a free-standing (010) film of 6 cation layers cut from polar orthorhombic (Pca21) HfO2, polar axis c, 2×1 cell, bare, doped with 2 Gd for Hf and 1 O vacancy per 53 Å² cell, dopants in the middle layers; PBEsol on r2SCAN+rVV10 geometries (remark: not checked against measurements; includes the doped film's leaving its phase); dopant solution energy (bixbyite Gd2O3 consumed, monoclinic HfO2 formed) -0.465 eV per Gd
a-HfO2 functionalized with OH at 6.7 groups/nm², Ta atom (bonded to 5 N, and to O of the surface) of intact adsorbed Ta(NMe2)5, surface coverage 0.84 nm⁻²; r2SCAN on r2SCAN+rVV10 geometries (remark: one small patch, and a learned potential made the glass; a bond of the surface opens); Ta Bader charge (ground state) 2.67 e; atoms-in-molecules (AIM) charge on Ta with the core vacancy present and its charge counted 2.38 e; Bader electron gain ΔN of the adsorbate in response to core ionization (overestimates the transferred charge) 0.20